First-principles data

Ge monovacancy in the vicinity of the Si0.5Ge0.5(001)/SiO2 interface with Si0.5Ge0.5 epitaxially strained to Si, 3.7 Å from interface 1 on the Si0.5Ge0.5 side, at a site with 1 Ge and 3 Si nearest neighbours by r2SCAN (remark: one site in one model; one charge is only metastable; the same calculation in HSE06 missed its lab check) -> thermodynamic charge transition level ε(-1/-2) referenced to the Si0.5Ge0.5 valence band maximum 0.49 eV
hydrogen interstitial (H_i) in the vicinity of the interface between HfO2/SiO2 and Si0.5Ge0.5(001) coherently strained to silicon, in amorphous SiO2, 1.3 Å from interface 1, where the upper (001) face of Si0.5Ge0.5 meets SiO2, in charge state +1 bonded to 1 Si, in charge state -1 to 1 Si by HSE06 (remark: one site in one model; one charge is only metastable; its rebonding leaves an atom further out short of a bond; not converged with the cell's size; this method missed its lab check) -> thermodynamic charge transition level ε(+1/-1) referenced to the Si0.5Ge0.5 valence band maximum -0.05 eV, conduction band minimum of Si0.5Ge0.5 minus the (+1/-1) charge transition level 0.79 eV, Et − Ev (+1/-1), a-SiO2 4.34 eV, conduction band minimum of amorphous SiO2 minus the (+1/-1) charge transition level 3.13 eV, Et − Ev (+1/-1), a-HfO2 3.65 eV, conduction band minimum of amorphous HfO2 minus the (+1/-1) charge transition level 1.90 eV
V_Si near the interface of Si0.5Ge0.5 grown pseudomorphically on Si(001), 7.5 Å into Si from interface 1, 4-fold Si-coordinated site by HSE06 (remark: one site in one model; one charge is only metastable; this method missed its lab check) -> thermodynamic charge transition level ε(+2/+1) referenced to the Si0.5Ge0.5 valence band maximum -0.41 eV, conduction band minimum of Si0.5Ge0.5 minus the (+2/+1) charge transition level 1.15 eV, defect level (+2/+1) above EV of silicon 0.10 eV, energy from the +2/+1 defect level up to the conduction band minimum of silicon 1.02 eV, thermodynamic charge transition level ε(+1/0) referenced to the Si0.5Ge0.5 valence band maximum -0.36 eV, conduction band minimum of Si0.5Ge0.5 minus the (+1/0) charge transition level 1.10 eV